DFT results

When molybdenum diarsenide (space group C2/m) (+6.75% shear strain between [001] and [010]) is calculated with hybrid DFT (HSE06), the calculated E$_{gap}$ is 0.00 eV. Experiment gives unstrained MoAs2 (C2/m) a band gap of 0 eV (a metal, no gap).

We ran BEEF-vdW on MgLi$_2$SnSSe$_3$ (space group Cm) (remark: doubtful) and found that its hole conductivity effective mass (directional harmonic mean) is 0.648 m0.

We ran r2SCAN+D3(BJ) on ScPS2Se2 (space group C2) (remark: doubtful) and found that its ε(0) is 13.7.

When Ni$_5$Sn (space group C2/m) is calculated with DFT (r2SCAN), the lowest optical phonon frequency at Γ (imaginary shown as negative) is 112.8 1/cm.

When ordered GeS$_{0.2}$Se$_{0.6}$Te$_{0.2}$ (space group R3m) is calculated with PET-OMAD-S (machine-learned potential), the elastic stiffness constant C$_{44}$ is 37.00 GPa, the Poisson's ratio (Hill) is 0.263, the longitudinal wave velocity of the polycrystalline aggregate is 3.697 km/s, the polycrystalline transverse sound velocity is 2.096 km/s and the θ$_D$^el is 246.6 K.

When ordered GaTeBr$_{0.5}$I$_{0.5}$ (space group Cm) (on the lattice of Al2Te2BrI) is calculated with PET-OMat-S+D3(BJ) (machine-learned potential) (remark: without LO-TO splitting), the ω$_{max}$(Γ) is 274 1/cm.

We ran SOGGA11-X on ordered Hg$_{0.5}$Zn$_{0.5}$Te (space group P$\bar{4}$m2) (+3% biaxial strain in the (001) plane) and found that its calculated smallest direct gap is 2.384 eV.

We ran PET-OMAD-S (machine-learned potential) on Pb$_2$MgSnSe$_4$ (space group P2/m) and found that its volume is 25.9 Å³ per atom.

When Nb$_2$RuCu (space group Cmmm) is calculated with DFT (r2SCAN), the density ρ is 9.483 g cm⁻³, the mean nearest-neighbour (NN) spacing is 2.752 Å, the cell length a is 5.554 Å, the lattice parameter b is 7.374 Å, the lattice parameter c is 2.996 Å and the mean bond length between the Nb site and its 12 nearest neighbours is 2.797 Å.

When NaAlSe$_2$ (space group C2/c) (+1.6% biaxial strain in the (001) plane, other dimensions held) is calculated with hybrid DFT (HSE06), the calculated E$_{gap}$ is 3.55 eV.

When Be$_3$Cd$_2$Zn$_2$S$_7$ (space group R3m) is calculated with DFT-PBEsol, the compression modulus is 76 GPa.

We ran vdW-DF3-opt2 on Ta2NbVN4 (space group P4mm) (remark: not the ground state; doubtful) and found that its electronic DOS in a window of about ±0.2 eV centered on the Fermi energy is 0.574 states/eV per atom.

We ran DFT (r2SCAN) on SnPbSi (space group P3m1) (on the lattice of SnGeSi) (remark: without LO-TO splitting) and found that its ω$_{max}$(Γ) is 524 1/cm.

We ran HSE12 on Ba$_3$In$_2$O$_6$ (space group I4/mmm) (+4.5% shear strain between [110] and [001]) (remark: without LO-TO splitting) and found that its ω$_{max}$(Γ) is 586 1/cm.

We ran DFT (LDA) on V2Pt3Zn (space group P4/mmm) (+0.75% uniaxial strain along [001]) and found that its calculated E$_{gap}$ is 0.00 eV.

We ran MACE-MPA-0 (machine-learned potential) on LiHfPtIn (space group F$\bar{4}$3m) and found that its lowest optical phonon frequency at Γ (imaginary shown as negative) is 131.0 1/cm.